Simulation summary

| formula | symmetry | case | theory | remark | result |
|---|---|---|---|---|---|
| strontium palladium arsenide (Sr2Pd4As3) | No. 119 | - | r²SCAN+SOC | - | average DOS within approximately ±0.4 eV of the Fermi level 0.398 states/eV per atom |
| ordered Ta0.75Nb0.25Co2 | No. 115 | neutral Nb_Ta (next to 12 Co and 4 Ta), simulation box of 24 atoms | N12 | - | average DOS within approximately ±0.4 eV of the Fermi level 1.588 states/eV per atom; spin polarization P close to the Fermi level -3.80 %; cell spin magnetic moment 1.966 Bohr magnetons; maximum local spin moment 0.144 Bohr magnetons |
| Sr4Zn2AlSi5 | P-6m2 | Hg substituting for Zn, 1 in 6 | LDA | doubtful: the cells may differ in a second way, such as a distortion that only some of them made, so their differences needn't come from the stated change | average DOS within approximately ±0.4 eV of the Fermi level 0.392 states/eV per atom |
| intermetallic MoPt5 | No. 189 | neutral v_Pt (next to 3 Mo and 9 Pt), simulation box of 36 atoms | PBEsol | - | average DOS within approximately ±0.4 eV of the Fermi level 1.014 states/eV per atom |
| intermetallic CaZnIn5 | No. 123 | - | optB88-vdW | - | average DOS within approximately ±0.4 eV of the Fermi level 0.428 states/eV per atom |
| intermetallic Gd6FeBi2 | No. 189 | Sn_Bi, 1 out of 6 | r²SCAN | - | average DOS within approximately ±0.4 eV of the Fermi level 0.733 states/eV per atom; spin polarization P close to the Fermi level 7.14 %; cell spin magnetic moment 144.8 Bohr magnetons; maximum local spin moment 7.523 Bohr magnetons |
| lanthanum manganese iron silicide (LaMnFeSi2) | No. 119 | neutral v_Fe, simulation box of 25 atoms | HSE06 | - | average DOS within approximately ±0.4 eV of the Fermi level 0.328 states/eV per atom; spin polarization P close to the Fermi level -16.93 %; cell spin magnetic moment 30.51 Bohr magnetons; maximum local spin moment 3.909 Bohr magnetons |
| intermetallic CrIr3 | No. 194 | neutral Ir_Cr, simulation box of 24 atoms | r²SCAN+rVV10 | - | average DOS within approximately ±0.4 eV of the Fermi level 0.801 states/eV per atom; spin polarization P close to the Fermi level 34.07 %; cell spin magnetic moment 5.989 Bohr magnetons; maximum local spin moment 2.213 Bohr magnetons |
| intermetallic Sr4Ca4Mg3Ag | No. 1 | - | PBEsol | - | average DOS within approximately ±0.4 eV of the Fermi level 1.077 states/eV per atom |
| intermetallic Y8GaAl2 | No. 2 | - | rev-vdW-DF2 | - | average DOS within approximately ±0.4 eV of the Fermi level 1.083 states/eV per atom |
| intermetallic TiIrCoAl | No. 216 | - | AM05 | - | average DOS within approximately ±0.4 eV of the Fermi level 0.569 states/eV per atom; spin polarization P close to the Fermi level 29.80 %; maximum local spin moment 0.920 Bohr magnetons |
| Zr3TaC2N2 | R-3m | neutral N vacancy, 32-atom cell | HISS | - | average DOS within approximately ±0.4 eV of the Fermi level 0.234 states/eV per atom |